compound  case  method  remark  result
fluorinated monoclinic ZrO2(-111), with 18.0 F per nm²  ligand transfer F* + TiCl4 → Cl* + TiFCl3, which hands Cl to a top Zr atom (originally bonded to 5 F and 3 O), 1.33 nm² cell  RPBE//r2SCAN+rVV10  r2SCAN+rVV10 missed its lab check on barriers; a higher saddle may lie on the way; a lower path may exist; the starting site has a lower form; the surface is metastable, as it has a lower form  Ea from the adsorbed state -0.08 eV; ΔETS (relative to the separated reactants) 1.44 eV; Ea,rev (from the adsorbed products) 0.13 eV
amorphous mixed oxide of indium, gallium and zinc in the atomic proportions 1:1:2  Zn atom (bonded to 4 O at 1.90 to 2.24 Å), quenched sample no. 1, free of defects  HSE06 on r2SCAN geometries  such values missed their lab check; a learned potential made the glass  ⁶⁷Zn quadrupolar coupling constant C_Q 32.4 MHz